Calculated properties

ZnFr4AsP (space group R3m) | PBEsol | atomic volume: 44.1 Å³ per atom
AlCuPt2 (space group I4/mmm) | PBEsol | formation enthalpy: -0.71 eV atom⁻¹
In2TlRbCl4 (space group P2/m), biaxially strained by +1.2% in the (010) plane | r2SCAN | frequency of the lowest Γ-point optical mode (negative values denote imaginary frequencies): -60.44 cm^-1 | average electronic part of the relative permittivity: 3.790 | mean long-wavelength refractive index: 1.947
CsRb3Pb4I12 (space group Pm) | AM05 | hole eff. mass (directional harmonic avg.): 0.761 m0